DFT (r2SCAN) run on tetragonal AlGa2P2Sb [I-4m2] finished: lattice constant a = 4.026 Å, c lattice constant = 16.99 Å, density ρ = 4.224 g/cm3, mean nearest-neighbour distance = 2.432 Å